Computed values

HSE06 predicts that a neutral missing niobium atom (site 4 of 5) in tetragonal TiNb₁₄Al (#123) (cell size N_atoms = 32) has a D(E) averaged from about 0.4 eV below to about 0.4 eV above EF of 0.858 states/eV per atom.
r²SCAN-L gives antimony replacing germanium in tetragonal Pt₇AlGe₂ (#139) (1/6 substitution) a D(E) averaged from about 0.4 eV below to about 0.4 eV above EF of 0.402 states/eV per atom.
PBEsol predicts that hexagonal Mg₂Al₃B₁₀ (#191) has a D(E) averaged from about 0.4 eV below to about 0.4 eV above EF of 0.103 states/eV per atom.
r²SCAN predicts that a neutral hydrogen interstitial in tetragonal Mg₂Rh₅NiB₂ (#127) (cell size N_atoms = 40) has a D(E) averaged from about 0.4 eV below to about 0.4 eV above EF of 0.454 states/eV per atom, a spin polarisation in the vicinity of the Fermi level of -20.76 %, a net spin magnetic moment per cell of 5.362 Bohr magnetons and a largest single-site spin moment (m_max) of 1.030 Bohr magnetons.
PBEsol predicts that monoclinic Hf₆ZrCN₆ (#8) has a D(E) averaged from about 0.4 eV below to about 0.4 eV above EF of 0.272 states/eV per atom.
HSE06 predicts that tetragonal LaTiPO (#129) has a D(E) averaged from about 0.4 eV below to about 0.4 eV above EF of 0.337 states/eV per atom.
r²SCAN+SOC predicts that orthorhombic Rh₄CuAl₃ (#47) has a D(E) averaged from about 0.4 eV below to about 0.4 eV above EF of 0.387 states/eV per atom.
PBEsol gives Co substituting for Mn in Mn2Ni5Si (Pbam) (1 in 8) a D(E) averaged from about 0.4 eV below to about 0.4 eV above EF of 0.763 states/eV per atom, a spin polarisation in the vicinity of the Fermi level of -17.44 %, a net spin magnetic moment per cell of 33.99 Bohr magnetons and a largest single-site spin moment (m_max) of 3.228 Bohr magnetons.
optB88-vdW predicts that monoclinic ZrTiSn₂S₈ (#10) has a D(E) averaged from about 0.4 eV below to about 0.4 eV above EF of 0.196 states/eV per atom.
HSE06 predicts that mercury replacing aluminum in tetragonal HfNb₂Al₂ (#127) (1/12 substitution) has a D(E) averaged from about 0.4 eV below to about 0.4 eV above EF of 0.525 states/eV per atom.
PBEsol predicts that monoclinic KTlTe₅ (#8) has a D(E) averaged from about 0.4 eV below to about 0.4 eV above EF of 0.206 states/eV per atom.
HSEsol predicts that HfTi9Ge6 (P312) has a D(E) averaged from about 0.4 eV below to about 0.4 eV above EF of 0.443 states/eV per atom.
HSE06 gives Cd substituting for Ga in Sc2RhGa3 (P63/mmc) (1 in 18) (remark: doubtful: the average over energy may be far from the value at the Fermi level itself, and can even change the other way) a D(E) averaged from about 0.4 eV below to about 0.4 eV above EF of 0.296 states/eV per atom.
r²SCAN predicts that orthorhombic VNiGe (#62) has a D(E) averaged from about 0.4 eV below to about 0.4 eV above EF of 0.744 states/eV per atom.
PBEsol predicts that In3Au3PdSn2 (P3m1) has a D(E) averaged from about 0.4 eV below to about 0.4 eV above EF of 0.350 states/eV per atom.
vdW-DF3-opt2 gives tin replacing aluminum in trigonal Al₂C (#164) (1/18 substitution) a D(E) averaged from about 0.4 eV below to about 0.4 eV above EF of 0.143 states/eV per atom.